ZrHf₂N (space group Cmmm, orthorhombic)
functional: DFT (r2SCAN)
solar absorptance αs (flat surface): 46 %
localised surface plasmon Q factor (−ε1/ε2) for 633 nm light: 0.01
optical reflectivity at a wavelength of 633 nm: 56 %
VLT of a 10 nm film: 24 %

Pd₂SbTe (space group P6̄m2, hexagonal)
functional: DFT (r2SCAN)
solar absorptance αs (flat surface): 29 %
localised surface plasmon Q factor (−ε1/ε2) for 800 nm light: 0.86
optical reflectivity at a wavelength of 800 nm: 74 %
light transmittance τv of a layer of thickness 10 nm under daylight illumination: 31 %
reflectivity difference ΔR between polarisations at λ = 800 nm: 4 points
ratio of the second-largest to the largest principal plasma energy: 1

In₂NiLi (space group Fm3̄m, cubic)
functional: DFT (r2SCAN)
solar absorptance αs (flat surface): 37 %
localised surface plasmon Q factor (−ε1/ε2) for 633 nm light: 0.00
optical reflectivity at a wavelength of 633 nm: 55 %
light transmittance τv of a layer of thickness 10 nm under daylight illumination: 15 %
reflectivity difference ΔR between polarisations at λ = 633 nm: 0 points
average interband ε2 from 800 to 2500 nm: 11.5

CsCl-type rhodium silicide
functional: DFT (r2SCAN)
solar absorptance αs (flat surface): 38 %
localised surface plasmon Q factor (−ε1/ε2) for 800 nm light: 0.81
optical reflectivity at a wavelength of 800 nm: 68 %
light transmittance τv of a layer of thickness 10 nm under daylight illumination: 41 %
reflectivity difference ΔR between polarisations at λ = 800 nm: 0 points

Zn₂Pt₂Ca (space group I4/mmm, tetragonal)
functional: DFT (r2SCAN)
solar absorptance αs (flat surface): 40 %
localised surface plasmon Q factor (−ε1/ε2) for 633 nm light: 0.00
optical reflectivity at a wavelength of 633 nm: 51 %
light transmittance τv of a layer of thickness 10 nm under daylight illumination: 23 %

In₂Mg (space group I4₁/amd, tetragonal)
functional: DFT (r2SCAN)
solar absorptance αs (flat surface): 11 %
localised surface plasmon Q factor (−ε1/ε2) for 633 nm light: 2.45
optical reflectivity at a wavelength of 633 nm: 89 %
light transmittance τv of a layer of thickness 10 nm under daylight illumination: 15 %

BiPtSr (space group P6̄m2, hexagonal)
functional: r²SCAN+rVV10
solar absorptance αs (flat surface): 51 %
spectrally averaged (400–700 nm) volume-normalised absorption of a small nanosphere in water: 14.8 μm² per μm³

PbBi2Nb2S4 (space group R-3m)
functional: r²SCAN+rVV10
solar absorptance αs (flat surface): 41 %
localised surface plasmon Q factor (−ε1/ε2) for 633 nm light: 0.00
optical reflectivity at a wavelength of 633 nm: 45 %

1T-niobium ditelluride (space group P3̄m1, trigonal)
functional: r²SCAN+rVV10
solar absorptance αs (flat surface): 56 %
color coordinate difference a* − b*: 2

Pb₃Sr (space group Pm3̄m, cubic)
functional: DFT (r2SCAN)
solar absorptance αs (flat surface): 18 %
localised surface plasmon Q factor (−ε1/ε2) for 532 nm light: 1.75
optical reflectivity at a wavelength of 532 nm: 81 %
light transmittance τv of a layer of thickness 10 nm under daylight illumination: 23 %
reflectivity difference ΔR between polarisations at λ = 532 nm: 0 points

PbHgPd₂ (space group Fm3̄m, cubic)
functional: DFT (r2SCAN)
solar absorptance αs (flat surface): 36 %
localised surface plasmon Q factor (−ε1/ε2) for 633 nm light: 0.48
optical reflectivity at a wavelength of 633 nm: 63 %
light transmittance τv of a layer of thickness 10 nm under daylight illumination: 29 %

TiAl2 (space group I41/amd)
functional: DFT (r2SCAN)
solar absorptance αs (flat surface): 43 %
localised surface plasmon Q factor (−ε1/ε2) for 300 nm light: 0.00
optical reflectivity at a wavelength of 300 nm: 45 %
light transmittance τv of a layer of thickness 10 nm under daylight illumination: 23 %

Rh2HfAl (space group Fm-3m)
functional: DFT (r2SCAN)
solar absorptance αs (flat surface): 53 %
localised surface plasmon Q factor (−ε1/ε2) for 633 nm light: 0.00
optical reflectivity at a wavelength of 633 nm: 48 %
light transmittance τv of a layer of thickness 10 nm under daylight illumination: 38 %
reflectivity difference ΔR between polarisations at λ = 633 nm: 0 points
ratio of the second-largest to the largest principal plasma energy: 1

InCa₃ (space group Fm3̄m, cubic)
functional: DFT (r2SCAN)
solar absorptance αs (flat surface): 40 %
localised surface plasmon Q factor (−ε1/ε2) for 532 nm light: 0.61
optical reflectivity at a wavelength of 532 nm: 59 %
light transmittance τv of a layer of thickness 10 nm under daylight illumination: 33 %
reflectivity difference ΔR between polarisations at λ = 532 nm: 0 points

NiAsP (space group P213)
functional: DFT (r2SCAN)
solar absorptance αs (flat surface): 43 %
localised surface plasmon Q factor (−ε1/ε2) for 633 nm light: 0.00
optical reflectivity at a wavelength of 633 nm: 57 %
light transmittance τv of a layer of thickness 10 nm under daylight illumination: 10 %
reflectivity difference ΔR between polarisations at λ = 633 nm: 0 points
ratio of the second-largest to the largest principal plasma energy: 1

SnPdNa (space group Pnma, orthorhombic)
functional: DFT (r2SCAN)
solar absorptance αs (flat surface): 34 %
localised surface plasmon Q factor (−ε1/ε2) for 633 nm light: 0.95
optical reflectivity at a wavelength of 633 nm: 68 %
light transmittance τv of a layer of thickness 10 nm under daylight illumination: 37 %

SrSn3 (space group Pm-3m)
functional: DFT (r2SCAN)
solar absorptance αs (flat surface): 18 %
localised surface plasmon Q factor (−ε1/ε2) for 633 nm light: 1.68
optical reflectivity at a wavelength of 633 nm: 84 %
VLT of a 10 nm film: 21 %

NiVSb (space group P6₃/mmc, hexagonal)
functional: DFT (r2SCAN)
solar absorptance αs (flat surface): 46 %
localised surface plasmon Q factor (−ε1/ε2) for 633 nm light: 0.00
optical reflectivity at a wavelength of 633 nm: 48 %
light transmittance τv of a layer of thickness 10 nm under daylight illumination: 24 %
reflectivity difference ΔR between polarisations at λ = 633 nm: 4 points
average interband ε2 from 800 to 2500 nm: 31.1

Pt₂ScSi (space group Cmcm, orthorhombic)
functional: r²SCAN+rVV10
solar absorptance αs (flat surface): 52 %
localised surface plasmon Q factor (−ε1/ε2) for 633 nm light: 0.00
optical reflectivity at a wavelength of 633 nm: 47 %
reflectivity difference ΔR between polarisations at λ = 633 nm: 12 points

Na4AuTl (space group Fmmm)
functional: DFT (r2SCAN)
solar absorptance αs (flat surface): 30 %
localised surface plasmon Q factor (−ε1/ε2) for 633 nm light: 1.05
optical reflectivity at a wavelength of 633 nm: 74 %
light transmittance τv of a layer of thickness 10 nm under daylight illumination: 39 %

Rb2Bi2O5 (space group Pbam)
functional: DFT (r2SCAN)
solar absorptance αs (flat surface): 68 %
localised surface plasmon Q factor (−ε1/ε2) for 633 nm light: 0.00
optical reflectivity at a wavelength of 633 nm: 17 %
light transmittance τv of a layer of thickness 10 nm under daylight illumination: 81 %
reflectivity difference ΔR between polarisations at λ = 633 nm: 18 points
ratio of the second-largest to the largest principal plasma energy: 0.51

TlPd (space group Pm3̄m, cubic)
functional: DFT (r2SCAN)
solar absorptance αs (flat surface): 35 %
localised surface plasmon Q factor (−ε1/ε2) for 633 nm light: 0.82
optical reflectivity at a wavelength of 633 nm: 69 %
light transmittance τv of a layer of thickness 10 nm under daylight illumination: 33 %

SrTl3 (space group I4/mmm)
functional: DFT (r2SCAN)
solar absorptance αs (flat surface): 22 %
localised surface plasmon Q factor (−ε1/ε2) for 532 nm light: 1.74
optical reflectivity at a wavelength of 532 nm: 80 %
light transmittance τv of a layer of thickness 10 nm under daylight illumination: 24 %
reflectivity difference ΔR between polarisations at λ = 532 nm: 3 points
ratio of the second-largest to the largest principal plasma energy: 0.98

ScPtZn (space group Pnma)
functional: r²SCAN+rVV10
solar absorptance αs (flat surface): 39 %
localised surface plasmon Q factor (−ε1/ε2) for 633 nm light: 0.02
optical reflectivity at a wavelength of 633 nm: 54 %
light transmittance τv of a layer of thickness 10 nm under daylight illumination: 25 %
reflectivity difference ΔR between polarisations at λ = 633 nm: 11 points

discandium carbide (space group P3̄m1, trigonal)
functional: DFT (r2SCAN)
solar absorptance αs (flat surface): 61 %
localised surface plasmon Q factor (−ε1/ε2) for 633 nm light: 0.00
optical reflectivity at a wavelength of 633 nm: 32 %
light transmittance τv of a layer of thickness 10 nm under daylight illumination: 45 %
reflectivity difference ΔR between polarisations at λ = 633 nm: 1 points
ratio of the second-largest to the largest principal plasma energy: 1

AlInPt (space group P4/mmm, tetragonal)
functional: DFT (r2SCAN)
solar absorptance αs (flat surface): 23 %
localised surface plasmon Q factor (−ε1/ε2) for 633 nm light: 2.63
optical reflectivity at a wavelength of 633 nm: 84 %
light transmittance τv of a layer of thickness 10 nm under daylight illumination: 54 %
reflectivity difference ΔR between polarisations at λ = 633 nm: 2 points
ratio of the second-largest to the largest principal plasma energy: 1

Pd₂BaP₂ (space group P4/mmm, tetragonal)
functional: DFT (r2SCAN)
solar absorptance αs (flat surface): 54 %
localised surface plasmon Q factor (−ε1/ε2) for 633 nm light: 0.00
optical reflectivity at a wavelength of 633 nm: 32 %
light transmittance τv of a layer of thickness 10 nm under daylight illumination: 52 %
reflectivity difference ΔR between polarisations at λ = 633 nm: 11 points
ratio of the second-largest to the largest principal plasma energy: 1

CdAu₃ (space group P6₃/mmc, hexagonal)
functional: DFT (r2SCAN)
solar absorptance αs (flat surface): 17 %
localised surface plasmon Q factor (−ε1/ε2) for 633 nm light: 3.66
optical reflectivity at a wavelength of 633 nm: 89 %
light transmittance τv of a layer of thickness 10 nm under daylight illumination: 47 %
reflectivity difference ΔR between polarisations at λ = 633 nm: 3 points
ratio of the second-largest to the largest principal plasma energy: 0.86

Sn₄InLi (space group P4/mmm, tetragonal)
functional: DFT (r2SCAN)
solar absorptance αs (flat surface): 21 %
localised surface plasmon Q factor (−ε1/ε2) for 250 nm light: 1.85
optical reflectivity at a wavelength of 250 nm: 72 %
light transmittance τv of a layer of thickness 10 nm under daylight illumination: 14 %

YTe₂ (space group P4/nmm, tetragonal)
functional: DFT (r2SCAN)
solar absorptance αs (flat surface): 52 %
localised surface plasmon Q factor (−ε1/ε2) for 633 nm light: 0.00
optical reflectivity at a wavelength of 633 nm: 30 %
light transmittance τv of a layer of thickness 10 nm under daylight illumination: 60 %

SnSc₂C (space group P6₃/mmc, hexagonal)
functional: r²SCAN+rVV10
solar absorptance αs (flat surface): 47 %
localised surface plasmon Q factor (−ε1/ε2) for 633 nm light: 0.20
optical reflectivity at a wavelength of 633 nm: 58 %

Hf₂TlSe₆ (space group Immm, orthorhombic)
functional: r²SCAN+rVV10
solar absorptance αs (flat surface): 57 %
localised surface plasmon Q factor (−ε1/ε2) for 633 nm light: 0.00
optical reflectivity at a wavelength of 633 nm: 42 %
light transmittance τv of a layer of thickness 200 nm under daylight illumination: 2 %
reflectivity difference ΔR between polarisations at λ = 633 nm: 32 points